Relaxed structures from a DFT study of Si on C's site at the 90° Shockley partial in C (Fd-3m)

They can include metastable forms and reference structures, such as a clean host or a free molecule. Learned potentials proposed many of the starting structures, and made any amorphous part.

The defect in the dipole's cell (C575Si), relaxed in r2SCAN:
576
Lattice="12.3639 -12.4029 0.0097 13.8274 12.4029 -0.0127 0 0 10.0687" pbc="T T T"
C 12.926 -10.568 0.015
C 14.337 -10.037 0.017
C 9.913 -8.52 0.012
C 14.277 -8.494 0.012
C 11.364 -7.991 0.012
C 15.699 -7.964 0.008
C 6.92 -6.462 0.013
C 11.34 -6.439 0.009
C 15.685 -6.441 0.007
C 8.394 -5.926 0.004
C 12.798 -5.925 0.009
C 12.818 -4.38 0.008
C 17.136 -4.426 0.005
C 18.571 -3.951 0.014
C 14.284 -3.874 0.006
C 5.402 -3.848 0.004
C 9.897 -3.842 0.006
C 18.605 -2.442 0.017
C 9.959 -2.288 0.008
C 14.353 -2.331 0.005
C 2.362 -1.814 0.015
C 11.477 -1.79 0.007
C 2.199 -0.246 0.032
C 11.628 -0.245 0.017
C 0.713 0.265 0.015
C 4.982 0.317 0.046
C 13.114 0.259 0.004
C 13.253 1.805 0.006
C 22.377 1.768 0.003
C 4.834 1.891 0.006
C 8.998 1.929 0.018
C 19.248 2.239 0.025
C 14.743 2.313 0.003
C 23.814 2.334 0.003
C 10.431 2.376 0.006
C 19.264 3.82 0.015
C 10.487 3.901 0.004
C 14.816 3.859 0.003
C 11.934 4.395 0.003
C 16.301 4.366 0.004
C 20.757 4.352 0.006
C 7.638 5.945 -0.004
C 11.956 5.926 0.002
C 16.318 5.923 0.002
C 9.08 6.434 0.009
C 13.401 6.441 0
C 17.788 6.446 0.004
C 9.076 7.943 0.018
C 13.384 7.983 -0.002
C 17.768 8.011 -0.002
C 10.502 8.463 -0.005
C 14.822 8.506 -0.002
C 14.759 10.053 -0.003
C 20.034 -2.06 0.055
C 8.776 0.447 0.174
Si 20.431 -0.39 0.412
C 7.274 0.457 0.842
C 6.947 1.943 1.138
C 7.662 -3.813 1.234
C 7.674 -2.233 1.204
C 9.263 -1.74 1.25
C 22.042 -0.422 1.183
C 15.288 0.24 1.244
C 8.328 2.474 1.248
C 5.481 4.457 1.23
C 10.755 -10.585 1.27
C 12.179 -10.05 1.272
C 12.109 -8.504 1.27
C 16.425 -8.471 1.261
C 9.15 -8.025 1.271
C 13.545 -7.982 1.27
C 9.129 -6.449 1.266
C 13.524 -6.44 1.268
C 17.84 -6.443 1.254
C 19.284 -5.96 1.265
C 6.179 -5.937 1.271
C 10.603 -5.925 1.268
C 14.969 -5.927 1.266
C 19.287 -4.461 1.276
C 10.618 -4.365 1.267
C 14.989 -4.394 1.265
C 6.17 -4.347 1.26
C 20.722 -3.975 1.315
C 12.102 -3.861 1.267
C 16.438 -3.899 1.264
C 20.718 -2.478 1.34
C 16.498 -2.361 1.263
C 3.131 -2.32 1.275
C 12.17 -2.314 1.268
C 17.946 -1.89 1.271
C 22.137 -1.946 1.271
C 4.591 -1.761 1.283
C 13.659 -1.809 1.263
C 13.794 -0.264 1.257
C 18.058 -0.317 1.266
C 4.438 -0.199 1.343
C 9.516 -0.19 1.312
C 24.754 0.247 1.25
C 2.895 0.293 1.304
C 10.973 0.282 1.283
C 11.102 1.831 1.269
C 15.444 1.784 1.256
C 2.714 1.855 1.269
C 21.545 2.219 1.276
C 12.566 2.329 1.265
C 16.972 2.278 1.26
C 4.102 2.402 1.259
C 17.029 3.838 1.262
C 21.494 3.819 1.264
C 12.637 3.871 1.262
C 8.347 3.959 1.257
C 18.526 4.346 1.275
C 9.786 4.424 1.262
C 14.103 4.38 1.261
C 9.801 5.935 1.266
C 14.125 5.925 1.26
C 18.532 5.927 1.264
C 11.238 6.44 1.261
C 15.586 6.442 1.259
C 11.225 7.966 1.26
C 15.566 7.995 1.258
C 12.65 8.493 1.256
C 17.021 8.529 1.258
C 12.594 10.035 1.252
C 14.005 10.568 1.254
C 13.862 12.139 1.254
C 19.871 1.729 1.356
C 19.439 0.221 1.638
C 7.372 -0.159 2.316
C 6.207 2.469 2.435
C 12.929 -10.567 2.532
C 14.339 -10.034 2.534
C 9.91 -8.525 2.528
C 14.278 -8.494 2.528
C 11.363 -7.993 2.528
C 15.701 -7.969 2.524
C 6.919 -6.462 2.528
C 11.339 -6.441 2.526
C 15.686 -6.444 2.523
C 8.392 -5.923 2.521
C 12.798 -5.926 2.526
C 17.122 -5.941 2.517
C 12.817 -4.382 2.525
C 17.134 -4.43 2.523
C 8.396 -4.339 2.512
C 18.573 -3.963 2.528
C 14.281 -3.876 2.524
C 5.433 -3.818 2.524
C 9.891 -3.836 2.526
C 18.587 -2.476 2.54
C 22.834 -2.415 2.532
C 9.943 -2.278 2.53
C 14.348 -2.334 2.522
C 5.391 -2.22 2.515
C 2.354 -1.816 2.529
C 11.47 -1.787 2.532
C 15.808 -1.838 2.52
C 7.021 -1.698 2.451
C 15.921 -0.287 2.515
C 24.071 -0.286 2.506
C 2.193 -0.246 2.538
C 11.621 -0.243 2.546
C 17.361 0.183 2.501
C 22.565 0.2 2.474
C 0.718 0.265 2.523
C 13.115 0.261 2.531
C 17.638 1.747 2.548
C 13.255 1.806 2.523
C 22.355 1.763 2.51
C 4.81 1.941 2.525
C 8.967 1.878 2.516
C 14.744 2.313 2.519
C 23.807 2.326 2.513
C 10.416 2.353 2.524
C 10.478 3.89 2.521
C 14.817 3.86 2.519
C 6.203 3.965 2.472
C 11.93 4.388 2.52
C 16.302 4.367 2.52
C 20.756 4.352 2.528
C 7.633 4.452 2.508
C 11.953 5.923 2.519
C 16.321 5.927 2.518
C 7.639 5.951 2.519
C 9.083 6.434 2.53
C 13.4 6.438 2.518
C 17.795 6.453 2.52
C 9.08 7.938 2.544
C 13.383 7.98 2.515
C 17.778 8.028 2.515
C 10.504 8.463 2.526
C 14.82 8.504 2.515
C 14.755 10.051 2.513
C 11.859 10.546 2.513
C 8.823 0.317 2.553
C 19.239 2.268 2.597
C 19.257 3.832 2.56
C 19.962 -1.934 2.653
C 5.032 0.445 2.697
C 19.6 -0.436 3.003
C 6.522 0.453 3.376
C 18.109 -0.451 3.644
C 21.956 -0.319 3.742
C 6.85 1.932 3.67
C 10.75 -10.588 3.786
C 12.177 -10.052 3.789
C 12.108 -8.505 3.787
C 16.424 -8.465 3.788
C 9.16 -8.007 3.787
C 13.544 -7.983 3.787
C 9.137 -6.442 3.782
C 13.523 -6.442 3.785
C 17.843 -6.44 3.773
C 19.285 -5.951 3.786
C 6.178 -5.937 3.787
C 10.606 -5.922 3.784
C 14.967 -5.93 3.783
C 10.62 -4.365 3.783
C 14.985 -4.4 3.783
C 19.291 -4.448 3.794
C 6.17 -4.349 3.78
C 20.725 -3.958 3.814
C 12.103 -3.861 3.783
C 16.431 -3.907 3.781
C 7.658 -3.814 3.77
C 16.48 -2.384 3.782
C 20.715 -2.45 3.847
C 3.121 -2.329 3.781
C 12.172 -2.316 3.785
C 7.667 -2.23 3.752
C 17.909 -1.937 3.774
C 22.093 -1.895 3.778
C 4.559 -1.762 3.779
C 13.659 -1.809 3.782
C 9.224 -1.741 3.809
C 13.792 -0.262 3.786
C 4.29 -0.192 3.84
C 15.27 0.242 3.776
C 24.758 0.246 3.763
C 2.845 0.287 3.807
C 10.923 0.288 3.818
C 11.092 1.831 3.788
C 15.432 1.79 3.783
C 2.71 1.859 3.786
C 12.563 2.327 3.782
C 16.949 2.293 3.784
C 21.59 2.296 3.794
C 4.102 2.419 3.786
C 8.292 2.393 3.758
C 17.021 3.847 3.783
C 8.33 3.921 3.766
C 12.636 3.871 3.779
C 21.527 3.852 3.783
C 9.777 4.406 3.778
C 14.102 4.379 3.778
C 18.519 4.361 3.796
C 5.485 4.454 3.751
C 9.795 5.924 3.782
C 14.125 5.924 3.776
C 18.528 5.933 3.784
C 11.237 6.431 3.778
C 15.585 6.441 3.776
C 11.227 7.956 3.777
C 15.565 7.993 3.773
C 12.652 8.49 3.774
C 17.016 8.524 3.773
C 12.597 10.033 3.77
C 14.01 10.567 3.772
C 13.871 12.139 3.767
C 9.37 -0.195 3.858
C 20.13 1.738 3.863
C 20.494 0.187 4.001
C 6.43 -0.178 4.83
C 9.913 -8.522 5.047
C 14.279 -8.493 5.046
C 11.363 -7.992 5.046
C 15.702 -7.961 5.043
C 6.919 -6.46 5.046
C 11.339 -6.44 5.044
C 15.688 -6.436 5.041
C 8.394 -5.926 5.038
C 12.798 -5.925 5.044
C 17.129 -5.931 5.035
C 12.817 -4.38 5.043
C 17.145 -4.412 5.04
C 8.4 -4.348 5.028
C 14.282 -3.874 5.041
C 5.402 -3.847 5.038
C 9.896 -3.842 5.04
C 22.827 -2.421 5.032
C 5.344 -2.291 5.028
C 9.959 -2.288 5.043
C 14.349 -2.331 5.04
C 11.475 -1.79 5.042
C 15.818 -1.836 5.034
C 6.797 -1.724 4.962
C 15.977 -0.29 5.008
C 24.095 -0.288 5.015
C 17.521 0.191 4.968
C 22.643 0.189 4.982
C 13.11 0.26 5.041
C 17.686 1.741 5.012
C 13.251 1.806 5.042
C 22.374 1.763 5.041
C 4.835 1.892 5.041
C 14.739 2.315 5.039
C 23.813 2.33 5.039
C 6.208 2.449 4.967
C 10.431 2.375 5.04
C 19.263 3.822 5.05
C 10.487 3.899 5.038
C 14.814 3.86 5.038
C 6.199 3.954 5
C 7.632 4.442 5.022
C 11.934 4.394 5.037
C 16.299 4.368 5.039
C 20.756 4.354 5.04
C 7.639 5.945 5.03
C 11.956 5.925 5.037
C 16.317 5.925 5.037
C 9.081 6.434 5.042
C 13.401 6.44 5.035
C 17.787 6.449 5.039
C 13.385 7.981 5.033
C 17.767 8.012 5.033
C 10.503 8.461 5.03
C 14.823 8.506 5.033
C 14.76 10.052 5.033
C 11.858 10.542 5.024
C 12.929 -10.568 5.05
C 14.339 -10.036 5.051
C 18.592 -3.928 5.05
C 18.627 -2.399 5.06
C 20.073 -1.934 5.143
C 2.363 -1.814 5.05
C 2.202 -0.246 5.068
C 11.626 -0.245 5.053
C 0.718 0.265 5.052
C 4.983 0.317 5.08
C 8.998 1.928 5.052
C 19.255 2.237 5.066
C 9.076 7.944 5.053
C 8.776 0.446 5.208
C 20.403 -0.449 5.438
C 7.274 0.457 5.877
C 21.903 -0.445 6.126
C 7.674 -2.233 6.238
C 6.947 1.943 6.173
C 10.756 -10.586 6.302
C 12.18 -10.051 6.306
C 12.11 -8.504 6.304
C 16.426 -8.47 6.295
C 9.149 -8.025 6.304
C 13.545 -7.981 6.304
C 9.129 -6.449 6.3
C 13.525 -6.44 6.301
C 17.841 -6.441 6.287
C 19.285 -5.959 6.297
C 6.179 -5.935 6.304
C 10.603 -5.925 6.302
C 14.97 -5.926 6.3
C 19.29 -4.46 6.306
C 10.617 -4.365 6.301
C 14.99 -4.392 6.299
C 6.17 -4.346 6.294
C 20.722 -3.973 6.34
C 12.101 -3.861 6.302
C 16.441 -3.896 6.297
C 7.662 -3.813 6.268
C 16.499 -2.359 6.295
C 3.132 -2.321 6.31
C 12.169 -2.314 6.303
C 17.948 -1.883 6.299
C 22.118 -1.944 6.291
C 4.591 -1.761 6.317
C 13.658 -1.809 6.299
C 9.263 -1.74 6.284
C 13.793 -0.264 6.293
C 18.08 -0.321 6.257
C 9.516 -0.19 6.347
C 15.287 0.241 6.278
C 24.751 0.245 6.279
C 2.897 0.293 6.338
C 10.972 0.282 6.319
C 11.101 1.831 6.304
C 15.444 1.785 6.291
C 2.716 1.855 6.303
C 21.541 2.221 6.301
C 12.565 2.329 6.301
C 16.974 2.279 6.291
C 4.103 2.403 6.293
C 8.328 2.474 6.282
C 17.029 3.839 6.295
C 21.494 3.821 6.295
C 12.636 3.871 6.298
C 8.347 3.958 6.291
C 18.526 4.349 6.306
C 9.786 4.422 6.294
C 14.102 4.38 6.296
C 5.482 4.457 6.264
C 9.801 5.931 6.298
C 14.125 5.925 6.295
C 18.531 5.93 6.297
C 11.238 6.438 6.295
C 15.586 6.443 6.294
C 11.226 7.965 6.293
C 15.566 7.995 6.293
C 12.65 8.491 6.29
C 17.021 8.529 6.293
C 12.593 10.032 6.285
C 14.005 10.567 6.288
C 13.862 12.138 6.287
C 20.719 -2.476 6.374
C 4.439 -0.199 6.378
C 19.895 1.703 6.359
C 19.529 0.154 6.473
C 7.371 -0.159 7.351
C 8.396 -4.338 7.546
C 5.392 -2.22 7.55
C 7.021 -1.698 7.485
C 15.941 -0.285 7.539
C 24.053 -0.293 7.51
C 17.399 0.187 7.509
C 22.525 0.2 7.468
C 22.352 1.767 7.53
C 23.806 2.325 7.541
C 6.207 2.469 7.469
C 6.203 3.964 7.505
C 7.633 4.451 7.541
C 13.383 7.98 7.55
C 17.779 8.028 7.55
C 14.82 8.504 7.549
C 14.756 10.05 7.547
C 11.854 10.545 7.539
C 12.93 -10.568 7.564
C 14.339 -10.035 7.568
C 9.91 -8.524 7.56
C 14.278 -8.494 7.562
C 11.363 -7.993 7.561
C 15.701 -7.969 7.558
C 6.919 -6.461 7.561
C 11.339 -6.441 7.56
C 15.686 -6.444 7.557
C 8.392 -5.922 7.555
C 12.798 -5.926 7.56
C 17.122 -5.941 7.55
C 12.818 -4.381 7.559
C 17.135 -4.431 7.554
C 18.574 -3.967 7.556
C 14.282 -3.875 7.557
C 5.433 -3.818 7.558
C 9.891 -3.836 7.56
C 18.592 -2.48 7.563
C 22.827 -2.407 7.557
C 9.943 -2.278 7.565
C 14.35 -2.332 7.555
C 2.354 -1.816 7.562
C 11.47 -1.786 7.567
C 15.813 -1.836 7.551
C 2.194 -0.246 7.571
C 11.621 -0.243 7.582
C 0.719 0.264 7.554
C 8.823 0.317 7.588
C 13.117 0.261 7.566
C 17.655 1.742 7.57
C 13.256 1.806 7.559
C 4.81 1.941 7.56
C 8.966 1.878 7.551
C 14.747 2.312 7.554
C 19.249 2.259 7.599
C 10.416 2.353 7.559
C 19.259 3.827 7.577
C 10.478 3.89 7.555
C 14.818 3.859 7.554
C 11.93 4.388 7.555
C 16.304 4.366 7.554
C 20.757 4.354 7.557
C 7.639 5.949 7.551
C 11.953 5.923 7.553
C 16.321 5.927 7.552
C 9.084 6.428 7.558
C 13.4 6.438 7.552
C 17.796 6.452 7.554
C 9.081 7.928 7.568
C 10.501 8.464 7.555
C 19.978 -1.952 7.659
C 5.032 0.445 7.732
C 19.648 -0.454 7.912
C 6.522 0.453 8.41
C 18.146 -0.456 8.64
C 21.962 -0.307 8.75
C 6.85 1.932 8.704
C 10.748 -10.587 8.814
C 12.176 -10.052 8.821
C 12.107 -8.505 8.821
C 16.423 -8.467 8.822
C 9.162 -8.003 8.82
C 13.543 -7.983 8.821
C 9.138 -6.44 8.816
C 13.523 -6.442 8.819
C 17.841 -6.444 8.807
C 19.283 -5.956 8.818
C 6.179 -5.939 8.82
C 10.607 -5.92 8.818
C 14.967 -5.931 8.816
C 19.287 -4.458 8.823
C 6.17 -4.35 8.814
C 10.621 -4.364 8.817
C 14.986 -4.399 8.816
C 20.729 -3.981 8.831
C 12.104 -3.86 8.818
C 16.431 -3.909 8.813
C 7.658 -3.815 8.804
C 16.485 -2.383 8.81
C 3.121 -2.33 8.815
C 12.174 -2.315 8.819
C 7.667 -2.23 8.786
C 17.919 -1.941 8.796
C 22.085 -1.899 8.806
C 4.559 -1.762 8.813
C 13.663 -1.808 8.815
C 9.225 -1.741 8.844
C 13.801 -0.263 8.818
C 15.288 0.242 8.806
C 24.753 0.248 8.781
C 2.845 0.286 8.84
C 20.5 0.271 8.844
C 11.093 1.831 8.822
C 15.441 1.788 8.815
C 20.129 1.769 8.834
C 2.71 1.858 8.82
C 12.564 2.327 8.816
C 16.959 2.288 8.812
C 21.594 2.311 8.814
C 4.101 2.418 8.82
C 8.292 2.393 8.793
C 17.025 3.843 8.815
C 8.33 3.922 8.8
C 12.636 3.871 8.814
C 21.531 3.858 8.814
C 9.776 4.406 8.812
C 14.103 4.378 8.812
C 18.522 4.354 8.824
C 5.484 4.452 8.785
C 9.795 5.924 8.816
C 14.125 5.924 8.811
C 18.53 5.93 8.816
C 11.236 6.432 8.811
C 15.585 6.44 8.811
C 11.225 7.959 8.809
C 15.565 7.992 8.808
C 12.65 8.491 8.806
C 17.017 8.524 8.807
C 12.595 10.035 8.801
C 14.009 10.568 8.803
C 13.869 12.139 8.791
C 20.712 -2.49 8.856
C 4.289 -0.192 8.875
C 9.37 -0.195 8.892
C 10.924 0.288 8.853
C 6.429 -0.178 9.865
C 6.797 -1.724 9.997
C 15.991 -0.293 10.04
C 24.111 -0.283 10.036
C 17.547 0.194 10.008
C 22.678 0.198 10.014
C 17.693 1.741 10.046
C 6.208 2.449 10.001
C 6.198 3.954 10.034
C 17.122 -5.938 10.069
C 8.401 -4.348 10.062
C 22.829 -2.417 10.067
C 5.343 -2.292 10.062
C 15.825 -1.836 10.067
C 7.632 4.443 10.057
C 11.861 10.545 10.054
